Simulation summary

Compound, Symmetry, Case, Theory, Remark, Result
hydroxylated anatase TiO2(001) at a terminal OH coverage of 4.7 nm⁻², -, "F atom (bonded to Mo; F-Mo 1.84 Å; one of 2 alike) of intact adsorbed MoF6, 0.78 nm⁻² coverage", r²SCAN ΔSCF on r²SCAN+rVV10 geometries, "not checked against measurements; the real surface's full reconstruction is left out; at best metastable, as a reacted form is lower; less sure, as electrons probably drifted into a level that the hole pulls down", F 1s binding energy shift relative to F bonded to Mo in gas-phase MoF6 -2.67 eV; final-state effect on the F 1s core-electron binding energy shift from F bonded to Mo in gaseous MoF6 -1.51 eV
V_N near the Al2SiO5/GaN(0001) interface, -, "0.8 Å inside GaN from interface 2, Al2SiO5/GaN on the (000-1) N face", DFT (r2SCAN), one site in one model; includes a wider rearrangement of the stack; the same calculation in HSE06 missed its lab check, Fermi level position above the GaN VBM where the stable charge state changes between +3 and +1 0.18 eV
c-Si, -, "Se_Si-Au_Si associate, N↑ − N↓ equivalent to 2 μB at q = +1 and 1 μB at q = 0", DD-r²SCAN, the spin is unsure; such values missed their lab check, "ΔE_rel at q = +1, initial geometry q = 0 0.16 eV; electron–phonon coupling strength (Huang–Rhys factor) in charge state +1, from the geometry of charge state 0 11; effective phonon energy ħΩ in charge state +1, along the +1/0 configuration coordinate 15 meV; ΔE_rel at q = 0, initial geometry q = +1 0.15 eV; electron–phonon coupling strength (Huang–Rhys factor) in charge state 0, from the geometry of charge state +1 11; effective phonon energy ħΩ in charge state 0, along the +1/0 configuration coordinate 14 meV"
wurtzite ZnO, -, "Zn_i-N_O associate, C1-symmetric defect with net charge +1", DFT (r2SCAN), -, "interatomic distance d_N–Zn from the defect N, averaged over 3 adjacent Zn atoms 1.957 Å; total spin magnetic moment 0 Bohr magnetons"
Ti2AlC, P63/mmc, Ir on Ti's site, optB86b-vdW on r²SCAN geometries, not checked against measurements, solution energy of Ir relative to bulk Ir and bulk Ti 1.15 eV
beta-Ga2O3, -, "V_O-Ca_Ga associate, O site with 3 Ga neighbours at a mean 1.91 Å and Ga site with 6 O neighbours at a mean 2.00 Å, magnetic moment 1 μ_B at q = +2 and 0 μ_B at q = +1, metastable configuration at q = +2", HSE06 + one-dimensional multiphonon theory, "the host also self-traps holes; the repulsion is overstated; such values missed their lab check badly, and real capture can be far faster", "direct non-radiative multiphonon capture cross-section for holes at 300 K, defect initially in charge state +1 1.2e-21 cm²; direct non-radiative multiphonon capture cross-section for holes at 150 K, defect initially in charge state +1 1.8e-24 cm²; direct non-radiative multiphonon capture cross-section for holes at 450 K, defect initially in charge state +1 2.7e-20 cm²; hole trapping coefficient at 300 K via direct multiphonon emission, trap charge state +1 prior to capture 7.5e-15 cm³/s; activation energy of the hole capture cross section near 300 K for charge state +1 0.22 eV"
rearranged form of bare β-Si3N4(0001), -, "one impact of a neutral 25 eV O atom, incident along the normal, on a line that passes 1.78 Å from N 0.8 Å below the top and 0.46 Å from Si 1.9 Å below the top, slab at 0 K, depths below the host's highest atom, negative above it", r²SCAN molecular dynamics, "one trajectory, not a mean", instantaneous slab kinetic energy (t = 0.5 fs) 0.00 eV; instantaneous slab kinetic energy (t = 4.1 fs) 0.00 eV; instantaneous slab kinetic energy (t = 7.7 fs) 0.01 eV; instantaneous slab kinetic energy (t = 11.3 fs) 0.09 eV; instantaneous slab kinetic energy (t = 15.6 fs) 2.61 eV; instantaneous slab kinetic energy (t = 16.2 fs) 4.81 eV
Ni at the Σ13 (510)[001] symmetric tilt grain boundary in bcc Mo, -, one solute atom per 0.76 nm², RPBE, only its sign in r2SCAN was checked against measurements, "Δ(2γ_int) per solute atom in the Rice-Wang model, solute at its most stable site on either fracture surface (negative = embrittling) -0.27 eV"
RuO2, P42/mnm, "interstitial F, most stable site, F next to 3 Ru and 4 O, host O displaced off the lattice sites", DFT (r2SCAN), "run without spin, though r2SCAN would give the crystal moments; rough, from a coarse k-mesh", Ω_rel 1.5 Å^3
the transition state of the gas-phase oxidative addition Rh(Me-amd)(CO)2 + GeH4 → RhH(Me-amd)(GeH3)(CO)2, -, "singlet path; Me-amd: N,N'-dimethylacetamidinate", ωB97X-D3(BJ), -, Ge···H separation in the bond undergoing cleavage 1.70 Å; Mayer bond order (MBO) of the Ge–H bond being broken 0.56; d(Rh–Ge) of the forming bond 2.65 Å; Mayer bond order of the forming Rh-Ge bond 0.47; d(Rh–H) of the forming bond 1.71 Å; Mayer bond order of the forming Rh-H bond 0.42
periodic bulk crystal of BaF2, Fm-3m, etch reaction BaF2(s) + TMEDA(g) → BaF2(TMEDA)(g) (TMEDA = tetramethylethylenediamine), RPBE//r²SCAN+rVV10, only r2SCAN+rVV10 has a lab check's verdict, overall reaction energy per removed atom 2.14 eV
amorphous gallium-zinc oxide (1:5 Ga:Zn), -, "Zn atom (neighbours O at 1.86, 2.07 and 2.14 Å; H at 1.61 Å; nearest metal Ga at 2.77 Å; 1.61 Å from the defect) at interstitial H (charge -1; as H on metal; nearest metals Zn at 1.6 Å, Zn at 1.8 Å, Zn at 3.1 Å, Zn at 3.2 Å and Ga at 3.3 Å)", r²SCAN ΔSCF, "not checked against measurements; a learned potential made the glass; usually not the lowest form at this charge; without the cell's charged background, about 0.2 eV higher per unit of positive charge", Zn 2p core-level shift (CLS) from the mean Zn binding energy in the pristine film -0.11 eV
reaction Al(C2H5)3Cl* + ZrCp2Cl* → Zr(C2H5)Cp2Cl* + Al(C2H5)2Cl* on Al-terminated D023-ZrAl3(110), -, -, harmonic transition-state theory on RPBE//rev-vdW-DF2, "the path's real top is probably higher; only an estimate, as no saddle converged", "log10 of the forward rate constant in site⁻¹ s⁻¹ at 200 °C and unit coverages 1.7; log10 of the forward rate constant in site⁻¹ s⁻¹ at 300 °C and unit coverages 3.6; log10 of the forward rate constant in site⁻¹ s⁻¹ at 400 °C and unit coverages 5.0; log10 of the reverse rate constant in s⁻¹ at 300 °C, per site at unit coverages 5.0"
"Hf0.5Zr0.5O2(001) thin-film capacitor (monoclinic P21/c phase, Ir(110) electrodes, short-circuited)", -, "8 cation planes thick, ordered alloy, clamped to the polar phase's lattice, twofold axis a along the polar phase's long axis, fcc Ir strained to fit the film, abrupt single-domain model", TASK on r²SCAN+rVV10 geometries, not checked against measurements, magnitude of the film's internal electric field along the surface normal 0.0 MV/cm
a-SiO2 surface at a coverage of 4.1 OH/nm², -, "band of the symmetric N-C stretch of CH3 bonded to N (mixed with the Si-O stretch of OH bonded to Si; Si-N stretch of N bonded to two C and Si; the lower in wavenumber of 2 such; one mode per cell) at the reacting site after the step O-H* + SiMe2(NMe2)2 → O-SiMe(NMe2)2* + CH4, slab model with a cell area of 1.5 nm²", r²SCAN+rVV10, "one small patch, and a learned potential made the glass; the product may have lower forms", average bond length for the stretching mode 1.471 Å; Cartesian harmonic force constant k coupling the two atoms along their bond 18.5 eV/Å²; participation of the named motion in the band 25 %
amorphous InGaZnO_x (In/Ga/Zn molar ratio 1/3/6), -, "O atom (bonded to 1 Ga and 3 Zn; 2.99 Å from the defect) at interstitial H (charge -1; as a hydroxyl; nearest metals Zn at 2.3 Å, Zn at 2.5 Å, Ga at 2.6 Å, Ga at 2.6 Å and Zn at 2.7 Å)", HSE06 on r²SCAN geometries, "such values missed their lab check; a learned potential made the glass; it may ionize in a larger cell; metals trap two of the electrons, and in HSE06 such forms are almost never as stable as charge +1", C_Q(¹⁷O) 2.78 MHz
amorphous InGaZnO_x (In/Ga/Zn molar ratio 1/1/4), -, "Zn atom (with a share of the trapped electrons; neighbours O at 1.97, 2.05 and 2.07 Å; nearest metal Zn at 2.50 Å; 1.58 Å from the defect) at an O vacancy with one H 2.9 Å away (charge -1; as H on metal; the missing O was bonded to 4 Zn; the metals nearest to the vacant site are Zn at 1.1 Å, Zn at 1.6 Å, Zn at 2.2 Å, Zn at 3.2 Å and Zn at 3.3 Å)", LAK ΔSCF on r²SCAN geometries, "not checked against measurements; a learned potential made the glass; metals trap two of the electrons, and in HSE06 such forms are almost never as stable as charge +1; includes a lasting rearrangement of the glass; without the cell's charged background, about 0.2 eV higher per unit of positive charge", Zn 2p core-level shift (CLS) from the mean Zn binding energy in the pristine film 0.04 eV
the reaction Ir(CH2CHCH2)3* → Ir(CH2CHCH2)2(CH2CCH2)* + H* on Ir(111) precovered with 5.0 CH3C per nm², -, 1.61 nm² cell, rev-vdW-DF2, "this method missed its lab check on clean surfaces' barriers; the barrier may be too low, as DFT didn't follow the whole path; it binds differently on the clean surface; the clean surface's cell may differ in width", "coverage-induced shift of the transition-state energy from its clean-surface value, both relative to the gas phase 0.77 eV"
TiSi2, Cmcm, interstitial Co, DFT (r2SCAN), -, "QTAIM atomic charge q(Co) -2.06 e; Co site moment, m(Co) 0 Bohr magnetons; Ω_rel 13.2 Å^3; shortest Co-Si interatomic distance 2.10 Å"
α-quartz GeO2, P3121, "N on O's site next to Y on Ge's site, charge 0, spin 1, about C1 symmetry, nucleus: O with 2 Ge at 1.75 Å, 3.17 Å from the atom with the most spin", r²SCAN on HSE06 geometries, -, ¹⁷O quadrupolar coupling constant C_Q -7.21 MHz; Voronoi spin population of the atom 0.011 electrons
amorphous InGaZnO_x (In/Ga/Zn molar ratio 1/4/1), -, "Ga atom (bonded to 4 O; 3.11 Å from the defect) at interstitial H (charge -1; as H on metal; nearest metals Ga at 1.6 Å, Ga at 1.6 Å, Ga at 2.5 Å, Ga at 3.1 Å and Ga at 3.3 Å)", DFT (r2SCAN), "not checked against measurements; a learned potential made the glass; usually not the lowest form at this charge; includes a lasting rearrangement of the glass; without the cell's charged background, about 0.2 eV higher per unit of positive charge; with the core hole its sign may differ", initial-state Ga 1s core-level shift (CLS) from the mean Ga binding energy in the defect-free film 0.32 eV; initial-state gallium 1s core-electron binding energy minus that of the same atom without the defect -0.37 eV
clean monoclinic HfO2(-111) surface, -, "F atom (bonded to 2 Hf of the surface; F-surface Hf 2.11 to 2.14 Å) of the adsorbed product of the step WF5* → WF4* + F* (earlier: WF6 dissociates at its bond to F), 0.76 nm⁻² coverage", r²SCAN on r²SCAN+rVV10 geometries, the product may have lower forms, "Q_Bader of F (ground state) -0.75 e; net Bader charge of the core-ionized fluorine atom, core-hole charge included 0.00 e; Bader electron gain ΔN of the adsorbate in response to core ionization (overestimates the transferred charge) 0.23"
V2AlC, No. 194, "O_i, most favorable position, O surrounded by 3 Al and 2 V atoms, with respect to O in gaseous O2", RPBE on rescaled r²SCAN geometries, not checked against measurements, solution energy E_sol excluding zero-point energy -2.62 eV; dissolution energy with r2SCAN zero-point correction -2.58 eV
reaction Ti(N(CH3)2)3Cp(g) → TiN(s) + 21/4 C(s) + N2(g) + 23/4 CH4(g), -, -, r²SCAN+rVV10//rev-vdW-DF2, "this method missed its lab check, putting depositions too far uphill", ΔE_rxn (electronic) -5.66 eV; reaction Gibbs energy at 200 °C with all gaseous species at partial pressures of 1 bar -9.63 eV; reaction Gibbs energy at 300 °C with all gaseous species at partial pressures of 1 bar -10.35 eV; reaction Gibbs energy at 400 °C with all gaseous species at partial pressures of 1 bar -11.06 eV